DFT results

otherwise H-covered Si(111), reaction CH3* + H* → CH4(g) (recombinative desorption) at two neighbouring top atoms (Si-CH3 and Si-H), 1.15 nm² cell
functional: HSE06-D3(BJ)//r2SCAN+rVV10
remark: r2SCAN+rVV10 missed its lab check on barriers; a state with two lone dangling bonds may have a lower, spin-polarized form
reaction barrier: 3.15 eV
reverse activation energy relative to the adsorbed products: 1.16 eV

α-cristobalite SiO2(101) with 4.9 single silanols per nm², reaction O-Hf(NEtMe)3* + H → O-Hf(NEtMe)2(NMeCHMe)* + H2 (hydrogen abstraction by a radical; following O-H* + Hf(NEtMe)4 → O-Hf(NEtMe)3* + HNEtMe; the grafted Hf is bonded to one O and one OH of the surface), 1.63 nm² cell
functional: r2SCAN+rVV10
remark: not checked against measurements; no saddle was found
Ea (relative to the path's starting point): 0.00 eV
ΔE‡_overall, largest rise from any state to a subsequent one, desorption step included: 0.05 eV

Si(110):H, reaction H* + H* → H2(g) (recombinative desorption) at two top atoms that surface each other across a trough (Si-H and Ge-H), in-plane supercell area 1.25 nm²
functional: HSE06-D3(BJ)//r2SCAN+rVV10
remark: r2SCAN+rVV10 missed its lab check on barriers
ΔE‡: 2.10 eV
reverse activation energy from the adsorbed products: 0.09 eV

hydroxylated monoclinic ZrO2(001) surface with a bridging OH density of 7.5 nm⁻², reaction O-H* + ZrCp(NMe2)3 → O-Zr(C5H5)(NMe2)2* + HNMe2 (first ligand exchange), in-plane supercell area 1.07 nm²
functional: rev-vdW-DF2//r2SCAN+rVV10
remark: r2SCAN+rVV10 missed its lab check on barriers
activation energy from the adsorbed state: 0.10 eV
TS energy vs. separated reactants: -0.85 eV
reverse activation energy from the adsorbed products: 0.23 eV